Calculated properties

Compound & Space group & System & Functional & Remark & Result \\
\hline
V$_2$YCs$_5$O$_8$Te & P6$_3$/mmc & - & r2SCAN meta-GGA & - & enthalpy of formation -2.44 eV/atom \\
WNH$_3$O$_3$ & Pc & (10$\bar{2}$) surface plane & r2SCAN+rVV10 & may be polar & surface energy per unit area 1.08 J m-2 \\
Co2SeS3 & R-3 & - & r2SCAN meta-GGA & - & ρ 5.45 g/cm^3; E$_{hull}$ (compound itself excluded from the hull) 33 meV/atom; cohesion energy 3.87 eV/atom; electronic density of states at the Fermi level N(E$_F$) 0.29 per eV per atom \\
Li2MgF4 & Fd-3m & - & r2SCAN+rVV10 & - & average volume per atom 9.9 Å³/atom \\
cubic pyrochlore Y$_2$Ge$_2$O$_7$ & - & - & TASK & - & calculated VBM–CBM gap 4.99 eV \\
ZrBa$_6$O$_8$ & Fm$\bar{3}$m & - & r2SCAN meta-GGA & - & compression modulus 80 GPa \\
Al$_2$Ir & Fm$\bar{3}$m & (110) surface plane & r2SCAN meta-GGA & - & surface energy per unit area 1.58 J m-2 \\
Fe$_3$Mn$_3$BP$_2$ & P$\bar{6}$2m & (30$\bar{3}$1) surface plane & r2SCAN meta-GGA & - & surface energy per unit area 2.04 J m-2 \\
Ta$_2$Sr$_3$O$_8$ & Pc & - & HSE06 hybrid DFT & - & total magnetic moment per atom 0.00 Bohr magnetons per atom \\
WNbZrHf$_2$C$_5$ & R3m & - & r2SCAN meta-GGA & - & ρ 11.07 g/cm^3; E$_{hull}$ (compound itself excluded from the hull) 42 meV/atom; cohesion energy 7.86 eV/atom; electronic density of states at the Fermi level N(E$_F$) 0.29 per eV per atom \\
HgSnSe & Cmme & - & r2SCAN+rVV10 & - & ρ 8.30 g/cm^3; E$_{hull}$ (compound itself excluded from the hull) 43 meV/atom; cohesion energy 2.58 eV/atom; electronic density of states at the Fermi level N(E$_F$) 0.13 per eV per atom \\
Cr$_2$Ge$_3$O$_{12}$ & C2/c & element: O & r2SCAN+rVV10 & - & principal EFG component V$_{zz}$ at O -12.69 10²¹ V/m²; η$_Q$(O) 0.39; C$_Q$(¹⁷O) 7.85 MHz; ¹⁷O NQR frequency of the ±3/2 ↔ ±5/2 transition 2.29 MHz \\